Task: estimate the DD-RSH-CAM result for a substitutional molybdenum impurity at the aluminum site in zinc-blende aluminium phosphide in F-43m.
Answer: distance from the Mo atom to its nearest neighbour, P (charge +1) 2.37 Å, displacement of the Mo atom from the lattice site (charge +1) 0.08 Å, distance from the Mo atom to its nearest neighbour, P (charge 0) 2.40 Å, displacement of the Mo atom from the lattice site (charge 0) 0.06 Å, distance from the Mo atom to its nearest neighbour, P (charge -1) 2.43 Å and displacement of the Mo atom from the lattice site (charge -1) 0.01 Å

Task: estimate the DD-RSH-CAM result for interstitial molybdenum in ordered InAs$_{0.25}$P$_{0.75}$ in P-43m (chemically ordered alloy).
Answer: distance from the Mo atom to its nearest neighbour, P (charge +3) 2.75 Å, distance from the Mo atom to its nearest neighbour, P (charge +2) 2.70 Å, distance from the Mo atom to its nearest neighbour, P (charge +1) 2.76 Å and distance from the Mo atom to its nearest neighbour, P (charge 0) 2.49 Å